First-principles data

When cadmium orthosilicate (Cd2SiO4) [R-3, no. 148] is calculated with r²SCAN+rVV10, the shear modulus is 15 GPa and the Young's modulus is 40 GPa.